HSE06//r²SCAN+rVV10 predicts that the removal of one surface atom as AlF3(g) on rearranged F-containing amorphous Al2O3 after adsorption of 3.6 HF/nm² (A = 1.11 nm² per surface cell) (remark: not checked against measurements; a rebuilt layer, which a real surface needn't reach; an upper bound; one patch of a glass that a learned potential made) has an E_removal (easiest site found, any ligands from the surface) of 3.11 eV.
HSE06 on r²SCAN geometries gives Ga-doped 4H-SiC (P6₃mc, 1.0×10²¹ cm⁻³, 2.08% of Si sites substituted) (uncharged dopants in a regular array, each on a hexagonal site next to 4 carbon atoms, r2SCAN lattice as before doping, 3m symmetry at the dopant, SOC ignored) (remark: this method missed its lab check; another form is close in energy, and other methods may prefer it) a calculated Eg(doped) − Eg(undoped), taken between host-like band edges of -0.068 eV.
harmonic transition-state theory on RPBE//rev-vdW-DF2 predicts that the reaction NH* + O* → OH* + N* on Rh(111) has a log10 of the forward rate coefficient in s⁻¹ per surface site at 200 °C, for unit coverages of the reactants of -2.2, a log10 of the forward rate coefficient in s⁻¹ per surface site at 300 °C, for unit coverages of the reactants of 0.6, a log10 of the forward rate coefficient in s⁻¹ per surface site at 400 °C, for unit coverages of the reactants of 2.5 and a log10 of the reverse rate coefficient in s⁻¹ per surface site at 300 °C, for unit coverages of the reacting species of 3.6.
r²SCAN gives wurtzite GaN doped with 33.3% Y on the cation sites ((0001) thin film under -1% biaxial strain, one quasirandom Ga32Y16N48 supercell) (remark: not checked against measurements) a longitudinal wave velocity along the c axis at constant electric displacement of 6.58 km/s.
HSE06 on r²SCAN geometries predicts that an O vacancy holding one H (charge 0; with one electron trapped on metals) in amorphous InGaO_x (In/Ga = 1/2) (remark: not checked against measurements; a learned potential made the glass; such forms are almost never the stable ones; some sites may ionize in a larger cell) has a second-moment width √M2 of the whole EPR spectrum from In, Ga and H hyperfine couplings (mean value for 7 sites) of 458.7 mT, a standard deviation σ of the entire electron paramagnetic resonance spectrum due to indium, gallium and hydrogen hyperfine splittings, smallest of 7 sites of 153.5 mT, a maximum standard deviation of the full EPR spectrum due to In, Ga and H hyperfine coupling among 7 sites of 937.1 mT and a 1σ variation in the total rms hyperfine broadening of the ESR spectrum by In, Ga and H nuclei over 7 sites of 345.9 mT.
PBEsol (partly with r²SCAN force constants) + T-matrix and Boltzmann transport gives a tantalum-on-aluminum substitution (Ta_Al) in wurtzite aluminum nitride [P6_3mc] (defects of charge +2, no scattering by free electrons or holes, mean over crystal directions) (remark: the same calculation in r2SCAN missed its lab check on dopants that give free carriers; the defect's scattering is probably a little low) a critical defect density nc for a 10% loss of lattice thermal conductivity (LTC) at 300 K of 1.5e+18 cm⁻³ and a critical defect density nc for a 50% loss of lattice thermal conductivity (LTC) at 300 K of 3.2e+19 cm⁻³.
LDA predicts that TiO2:Sn (rutile, 3 Sn_Ti in 8 f.u.) (single SQS, zero stress, space group Imm2, ideal rutile axes with a ≤ b) (remark: not checked against measurements; functionals give different space groups; the cell is polar, so this may be a frozen ferroelectric's response; undoped rutile TiO2 comes out much too soft; includes local shifts around the defects) has a polarization estimated from nominal ionic charges of 7.5 μC/cm2.
ωB97M-V/SMD//B3LYP-D4 with 12 explicit outer waters gives Ga(NO3)(H2O)5²⁺ (aq) (octahedral, singlet, ligand bound by 1 O; ligand, in any protonation state: nitrate) a net IAO charge on the outer-sphere waters of 0.84 e.
r²SCAN+rVV10//rev-vdW-DF2 gives the bond scission of adsorbed Al(CH3)3F that gives Al(CH3)2F* and CH3* on the Al-terminated (100) surface of RuAl (remark: this method puts whole depositions too far uphill) a surface reaction energy ΔE, each adsorbate in its own cell of -0.04 eV.
transition-state theory on optB88-vdW//r²SCAN+rVV10 predicts that MoOF4 adsorbed on pristine C54-TiSi2(001) (slab cell with a surface area of 1.57 nm²) (remark: not checked against measurements; a lower, reacted state exists; the slab has a lower form) has an Arrhenius E_des for intact molecular desorption at 250 °C of 2.58 eV, a log10 of the rate constant for non-dissociative desorption in s⁻¹ at 150 °C of -14.1, a log10 of the rate constant for non-dissociative desorption in s⁻¹ at 250 °C of -8.2, a log10 of the rate constant for non-dissociative desorption in s⁻¹ at 350 °C of -4.2 and a log10 of the rate constant for non-dissociative desorption in s⁻¹ at 450 °C of -1.4.
PBEsol ΔSCF on r²SCAN+rVV10 geometries predicts that a Sn atom (in C8H25N4Sn; bonded to 4 N, and to 2 O of the surface) of reacted Sn(NMe2)4 (turned into C8H25N4Sn (with H from the slab, on Hf and O)) on amorphous HfO2 with 6.7 OH per nm² (coverage 0.84 per nm²) (remark: not checked against measurements; one small patch, and a learned potential made the glass; other products may be lower) has a core-level Sn 3d5/2 binding-energy shift (relative to Sn bonded to 4 N in gaseous Sn(NMe2)4) of -0.47 eV.
r²SCAN predicts that chlorine at an interstitial site (Cl_i) in orthorhombic nickel monosilicide [Pnma] (Cl kicks out one Si and occupies its site, HCl and H2 partial pressures of 1 bar each, neglecting compound formation) (remark: not checked against measurements; the small cell strains the interstitial, raising its energy) has a log₁₀ ceq (dissolved Cl atoms per host atom, T = 100 °C) of -81.1, a log₁₀ ceq (dissolved Cl atoms per host atom, T = 400 °C) of -47.1 and a log₁₀ ceq (dissolved Cl atoms per host atom, T = 800 °C) of -31.3.